Simulation summary

MnAlSn (Pnma, orthorhombic); HSEsol; calculated min. direct gap 1.924 eV
Ir₂PdAl₃ (P4/mmm, tetragonal); DFT-r2SCAN; ΔEf -0.99 eV/atom
Mg₂Si (P4/nmm, tetragonal); DFT-r2SCAN; cell parameter a 4.160 Å; lattice parameter c 6.870 Å; density 2.143 g/cm³; mean nearest-neighbor separation 2.682 Å; vs measured: Mg2Si (fluorite, Fm-3m): density 1.94 g/cm³ (293 K)
ZnGa₃Y₄ (Imm2, orthorhombic); DFT-r2SCAN; density of electronic states g(E) within roughly 0.2 eV on either side of the Fermi level 0.674 states/eV per atom
Cs₂MgIBr₃ (Immm, orthorhombic); DFT-PBEsol; average electronic part of the relative permittivity 3.158; n_avg (long-wavelength limit, mean over directions) 1.777
InAl₃P₃Sb (P3m1, trigonal), fixed InGa₃P₃Sb cell; DFT-HSE06; calculated bandgap 1.06 eV
Y₃GaO₆ (Cmc2₁, orthorhombic), under 12 GPa pressure; DFT-r2SCAN (remark: without LO-TO splitting); highest Γ-point phonon frequency 715 1/cm
Ag3AsS4 (I-42m); DFT-r2SCAN; ΔEf -0.16 eV/atom
Sr2HgO3 (I4/mmm); DFT-PBEsol; bulk modulus 98 GPa
LuP₂O₄Cl (P4/mmm, tetragonal); DFT-r2SCAN (remark: doubtful: the gap is so narrow that the bands may be crossed or inverted); calculated min. direct gap 1.081 eV
TaNbCo₆Al₄ (I4/mmm, tetragonal); DFT-PBEsol; polycrystalline longitudinal sound velocity 6.534 km s⁻¹; transverse elastic wave velocity in the polycrystal 3.676 km s⁻¹; Debye temperature (elastic) 531.2 K
Mg₂GeO₄ (Imma, orthorhombic), under 16 GPa pressure; rev-vdW-DF2; calculated min. direct gap 3.565 eV; vs measured: Mg2GeO4 (spinel, Fd-3m): optical gap 5.1 eV (film, spectroscopic ellipsometry)
RbCsI₂O₆ (Pm, monoclinic); LAK (remark: doubtful: it includes the strain energy of another functional's geometry); ΔEf -1.20 eV/atom
Pb₃Mg₂Se₂Te₃ (Imm2, orthorhombic); DFT-r2SCAN (remark: doubtful); electron band mass 1.05 m_0
TiSiO4 (C2221); SevenNet-0+D3(BJ) (machine-learned potential); ΔEf -2.90 eV/atom
InGa₅P₆ (Pmm2, orthorhombic); DFT-PBEsol; mean atomic volume 20.9 Å³/atom
Pb7S5Se2 (R3m); DFT-PBEsol; mean atomic volume 28.2 Å³/atom
Ti₄ZrV₃C₄ (R3m, rhombohedral); DFT-HSE06; mean atomic volume 12.6 Å³/atom
HgO₂ (Pa-3, cubic), under 15 GPa pressure; DFT-PBEsol; density of electronic states g(E) within roughly 0.4 eV on either side of the Fermi level 0.235 states/eV per atom
AuMg₅ (P-62m, hexagonal); DFT-PBEsol; mean atomic volume 19.7 Å³/atom
Sc₂O₂S (P-3m1, trigonal), under uniaxial strain of -3% in the [0001] direction; G0W0+BSE; binding energy of the lowest zero-momentum exciton 0.294 eV; refractive index n at 589 nm with electron-hole interaction 2.374
L12 PtPd₃ (Pm-3m, cubic), (001) biaxial strain, ε = -1%; SCAN; mean atomic volume 14.6 Å³/atom
MoAlB₄ (Immm, orthorhombic); DFT-PBEsol; intrinsic resistivity at 300 K 28.4 μΩ-cm
SrSnN (P4/nmm, tetragonal); HSE12s; bulk modulus 70 GPa